First-principles data

compound  symmetry  case  theory  remark  hole eff. mass (directional harmonic avg.) [mₑ]
Ca2ScNbO6  Fm-3m, cubic  -  r²SCAN  doubtful  1.298
C5FeO5  C2/c, monoclinic  at 6 gigapascals  r2SCAN+D3(BJ)  doubtful  5.463
perovskite potassium zinc trifluoride  Pm-3m, cubic  ε_biax = +2.4% in the (110) plane  WC  doubtful  1.114
Sn5Se2I6  C2/m, monoclinic  lattice fixed to that of Pb5Se2I6  r2SCAN+rVV10  -  0.885